DFT results

DFT (r2SCAN) gives a pair made of a C substitutional on O and a La substitutional on Zr in monoclinic ZrO₂ a (+3/0) charge transition level above the VBM of 2.25 eV, a (0/-1) charge transition level above the VBM of 2.53 eV and a (-1/-3) charge transition level above the VBM of 2.86 eV.
hybrid DFT (HSE06) gives a native O interstitial in Ca1 Ge4 O9 (space group C2) a (+2/+1) charge transition level above the VBM of 0.39 eV, a (+2/+1) charge transition level below the CBM of 4.78 eV, a (+1/0) charge transition level above the VBM of 2.08 eV, a (+1/0) charge transition level below the CBM of 3.08 eV, a (0/-2) charge transition level above the VBM of 2.67 eV and a (0/-2) charge transition level below the CBM of 2.50 eV.
r2SCAN with HSE06 band edges gives an Al vacancy in Al3 Ga1 N4 (space group Cm) (2a (0.75, 0, 0.08)) a free-to-bound emission linewidth at 300 K (electron capture in charge state -2) of 0.57 eV.
DFT (r2SCAN) predicts that a pair made of a C substitutional on Al and a Si substitutional on Al in alpha-Al₂O₃ (remark: C_Al–Si_Al(-2) has rearranged away from the named sites; the host may rearrange around C_Al–Si_Al(-2); C_Al–Si_Al(-3) has rearranged away from the named sites; the host may rearrange around C_Al–Si_Al(-3)) has a (-2/-3) charge transition level above the VBM of 5.27 eV.